Simulation summary

| Crystal | Symmetry | Case | Theory | Remark | Result |
|---|---|---|---|---|---|
| HfV3Ga2N2 | P3m1 | - | HSEsol | - | N(E) within ~0.4 eV of E_F 0.437 states/eV per atom |
| β-Ti3Au | - | cadmium substituting for gold (Cd(Au)), sublattice concentration 1/16 | DFT-LDA | - | N(E) within ~0.4 eV of E_F 1.108 states/eV per atom |
| O3-NaCoO2 | R-3m | (11-20) surface, 8.7 Å film | DFT (PBEsol) | - | maximum spin magnetic moment on a single atom 2.514 μB |
| orthorhombic CoNi3GeSi3 | Pmm2 | gold substituting for nickel (Au(Ni)) (10-fold site), sublattice concentration 1/12 | HSE06 hybrid DFT | doubtful: it includes the strain energy of another functional's geometry | energy of substitution 1.76 eV |